Simulation summary

Compound, Space group, System, Functional, Average nearest-neighbor outward relaxation at the defect site [Å], Largest atomic shift in the host crystal [Å]
SnGeSiN4, Cc, "neutral point defect v_N (site 2 of 4), periodic cell with 28 atoms", GGA-PBEsol, -0.092, 0.440
MoTa3Se8, P1, "neutral point defect v_Se (site 4 of 8), periodic cell with 24 atoms", PBE+D3(BJ), 0.203, 0.419
ordered Hf0.5Ti0.5Si2, Amm2, "neutral point defect Si_Ti, periodic cell with 30 atoms", GGA-PBE, 0.001, 0.079
HfZrO4, P21/m, "neutral O vacancy (site 2 of 4), 24-atom cell", GGA-PBEsol, -0.061, 0.150
SnSiO4, P-421m, "neutral Sn vacancy, 24-atom cell", GGA-PBE, 0.074, 0.104
NiSi (nickel monosilicide), Pmmn, "neutral point defect v_Si, periodic cell with 32 atoms", GGA-PBEsol, 0.047, 0.131
ordered GaSe0.5S0.5, P3m1, "neutral point defect Se_S (site 2 of 4), periodic cell with 48 atoms", PBE+D3(BJ), 0.055, 0.056
ordered In0.5Ga1.5O3, Cm, "neutral point defect v_O (site 6 of 6), periodic cell with 30 atoms", GGA-PBEsol, -0.105, 0.346
ordered MgS0.5Se0.5, R3m, "neutral point defect v_Mg (next to 3 S and 1 Se), periodic cell with 32 atoms", r²SCAN, 0.209, 0.370
Al2GaN3, R3, "neutral point defect v_N (site 1 of 4), periodic cell with 48 atoms", GGA-PBE, 0.001, 0.012
Al2GaAs3, I-4m2, "neutral point defect Al_Ga, periodic cell with 30 atoms", GGA-PBEsol, -0.006, 0.006
MoW2Nb, C2/m, "neutral point defect v_W, periodic cell with 32 atoms", GGA-PBE, -0.033, 0.072